r²SCAN on HSE06 geometries gives the F_O-Li_Zn complex in InGaZnO4 (IGZO) [P2/m] (row-wise Ga/Zn order, charge q = +1, spin S = 1/2, site: O (neighbors 3 In and 1 Zn, d_avg = 2.12 Å), symmetry ≈ Cs) an integrated spin density summed over all F sites of 0.00 electrons, an integrated spin density summed over all Ga sites of -0.02 electrons, an integrated spin density summed over all In sites of -0.01 electrons, an integrated spin density summed over all Li sites of 0.00 electrons, an integrated spin density summed over all O sites of 0.97 electrons and an integrated spin density summed over all Zn sites of 0.05 electrons.

HSE06 (partly with r²SCAN force constants) + T-matrix and Boltzmann transport gives Na_C in cubic diamond (carbon) (neutral defect with 3 unpaired electrons, concentration 1 × 10²⁰ cm⁻³) (remark: the same calculation in r2SCAN missed its lab check; leaves out scattering by the defect's spin or reorientation; from a small supercell, whose images affect the defect strongly; rough, as an atom is too loosely held to be harmonic) a mean defect scattering rate of 4 THz phonons of 580 ns⁻¹, a mean defect scattering rate of 6 THz phonons of 9.5 ns⁻¹, a mean defect scattering rate of 8 THz phonons of 14 ns⁻¹, a mean defect scattering rate of 12 THz phonons of 50 ns⁻¹, a mean defect scattering rate of 16 THz phonons of 130 ns⁻¹ and a mean defect scattering rate of 24 THz phonons of 120 ns⁻¹.